## cubic Sc2O3, Cu diffusing interstitially, path: the lowest for long-range travel, charge +2
r2SCAN results
remark: a rival form or path lies close; the supercell may bias an open shell's anisotropy; it may have changed its form; not checked against measurements
migration energy at -2% biaxial strain in the (001) plane for the most favorable orientation: 0.679 eV

## 3C-SiC in F-43m, Te migration by the vacancy mechanism, path: the lowest for long-range travel, on Si's site, paired with a vacancy of Si, charge +1
r2SCAN results
remark: a rival form or path lies close; it may have changed its form; not checked against measurements
migration energy at -2% biaxial strain in the (001) plane for the most favorable orientation: 5.792 eV
migration energy at +2% biaxial strain in the (001) plane for the most favorable orientation: 4.962 eV

## zincblende GaP, Au diffusing interstitially, path: the lowest for long-range travel, charge -1
r2SCAN results
remark: a rival form or path lies close; it may have changed its form; not checked against measurements
migration energy at -2% biaxial strain in the (001) plane for the most favorable orientation: 1.075 eV